Computed values

Formula & Space group & Case & Method & Remark & Result \\
\hline
DyZnPO & R-3m & (10-14) surface, ending in ZnO over P, from the bulk band edges & HSE & 4f levels left out & electron affinity 2.54 eV \\
Ag$_2$ZrSe$_2$O$_6$F$_2$ & Cmce & F monovacancy, Wyckoff position 8f (0, 0.15, 0.39), chemical potentials set by the host's decomposition products & r2SCAN with HSE06 band edges & - & formation energy with Fermi level in mid gap 1.33 eV \\
Dy$_2$CoS$_2$O$_{14}$Te$_2$ & P$\bar{1}$ & (001) surface, Dy-terminated, with O beneath, from the bulk band edges & r2SCAN+U & 4f levels left out & electron affinity 3.33 eV \\
double perovskite ScBa$_2$SbO$_6$ & - & K incorporated on the Ba sublattice & r2SCAN with HSE06 band edges & further charges may be stable & transition level above valence band (0/-1) 0.53 eV; transition level below conduction band (0/-1) 4.81 eV \\
In$_4$Bi$_2$S$_9$ & P$\bar{3}$c1 & S interstitial & r2SCAN with HSE06 band edges & further charges may be stable & zero phonon line (electron capture at charge +2) 1.10 eV; relaxation energy (electron capture at charge +2) 0.98 eV \\
Sn$_2$CdBeAs$_4$ & I$\bar{4}$ & (001) surface, terminated by a half layer of CdSn, with 2 As beneath & r2SCAN+rVV10 & - & mean surface energy 0.99 J/m²; empty surface states below conduction bottom 0.22 eV; mean tensile surface stress averaged over directions 1.6 N/m \\
monoclinic hafnium(IV) oxide & - & Nb-F pair (Nb$_\text{Hf}$–F$_\text{O}$) & HSE & - & metastable transition level above valence band (0/-1) 5.63 eV; metastable transition level below conduction band (0/-1) 0.06 eV; metastable transition level above valence band (-1/-2) 5.61 eV; metastable transition level below conduction band (-1/-2) 0.08 eV \\
Zn$_2$BaSb$_2$ & Pnma & (100) surface, Ba-terminated, with Sb beneath & r2SCAN+rVV10 & - & surface energy 0.73 J/m2 \\
luzonite-type Ga$_3$InP$_4$ & - & (210) surface, terminated by a half layer of Ga, with P beneath, from the bulk band edges & r²SCAN & - & ionization potential 5.24 eV \\
KC$_6$O$_3$NH$_2$Cl$_2$ & P$\bar{1}$ & (010) surface, O-terminated, with H beneath, from the bulk band edges & r2SCAN+rVV10 & - & electron affinity 4.00 eV \\
C$_{18}$H$_6$Ca$_3$O$_{12}$ & R$\bar{3}$ & (01$\bar{1}$5) surface, terminated by O (out of CO$_3$), with CO$_2$ (out of CO$_3$), H and HC$_3$O beneath, from the bulk band edges & HSE & - & electron affinity 3.31 eV \\
Cr$_4$BiRbO$_{14}$ & P2$_1$/c & Bi interstitial, at the chemical potentials of the host's decomposition phases & r2SCAN with HSE06 band edges & further charges may be stable & formation energy with Fermi level in mid gap 2.58 eV \\
TiCaF$_5$ & C2/c & (11$\bar{2}$) surface, F-terminated, with F and F beneath, from the bulk band edges & r2SCAN+U & - & electron affinity 3.35 eV \\
MgSi0.125Ge0.875N2 & Pna21 & random alloy & r²SCAN & - & formation energy -0.81 eV/atom \\
GaZn$_3$AgS$_5$ & P1 & Zn antisite on the Ag site, 1a site at (0, 0, 0) & r2SCAN with HSE06 band edges & - & transition level above valence band (+1/0) 2.82 eV; transition level below conduction band (+1/0) 0.04 eV \\
Mg$_5$SeS$_4$ & I4/mmm & (001) surface, MgSe-terminated, with MgS beneath, from the bulk band edges & r²SCAN & - & electron affinity 2.60 eV \\